Simulation summary

| Formula | Case | Method | Shortest Bi-Bi distance within the cluster [Å] | Shortest distance to a surface Ag atom [Å] | Net Bader charge on the cluster [e] | Net Hirshfeld spin moment on the cluster [μB] | Adhesion energy against the free cluster frozen in this shape (positive if bound) [eV] |
|---|---|---|---|---|---|---|---|
| Bi_3 cluster adsorbed on Ag(111) | most stable horizontal arrangement | r2SCAN+rVV10 | 3.08 | 2.93 | 0.31 | 0.0 | 4.51 |